A (110) film of InSb (about 8 Å thick, with As for the outermost Sb) was studied in DFT-HSE06 (remark: doubtful: this k-mesh is coarse for a metal), where its WF equals 4.90 eV.

Within rVV10, a nanosheet of MnNiS4 (C2/m) (1-layer-thick film) is found to have a WF of 5.93 eV.